{"formula": "BN", "sg": "F-43m", "case": "C on B's site next to C on B's site, charge -1, spin 1/2, about C1 symmetry, nucleus: B with 4 N at 1.47 to 1.58 Å, 2.86 Å from the atom with the most spin", "xc": "DD-PBE0 on HSE06 geometries", "remark": "this charge is never the stable one", "isotropic component of the boron-11 hyperfine interaction [MHz]": -8.71, "dipolar hyperfine coupling T of ¹¹B (A∥ = a_iso + 2T) [MHz]": 1.57, "CQ(¹¹B) [MHz]": -0.88, "net spin within the atom's Voronoi cell [electrons]": 0.007}